DFT results

crystal & symmetry & case & functional & remark & result \\
\hline
AlN & P6₃mc & (10-10) cleavage through a layer of substitutional Sc on Al sites, wurtzite structure, 1.62 Sc per nm² or 1 per 4 primitive cells of the plane, neutral cell, cut between atomic planes 1.79 Å apart, with Al and N outermost on both sides & r2SCAN+rVV10 on r2SCAN geometries & not checked against measurements; may depend on the slab's thickness & relaxed ΔW_sep per Sc atom (bulk-to-surface E_seg, negative if embrittling) -1.07 eV; relative change in relaxed W_sep vs. the pure crystal -5.3 %; relaxed cleavage energy (sum over both faces) 4.96 J/m^2 \\
Co & P63/mmc & cleavage through a sheet of Sc on Co sites in the (0001) plane, 4.78 Sc per nm² or 1 per 4 primitive cells of the plane, neutral cell, cut between atomic planes 1.98 Å apart & r2SCAN+rVV10 on rescaled PBEsol geometries & the same calculation in PBEsol missed its lab check & relaxed ΔW_sep per Sc atom (bulk-to-surface E_seg, negative if embrittling) -1.41 eV; relative change in relaxed W_sep vs. the pure crystal -21.1 % \\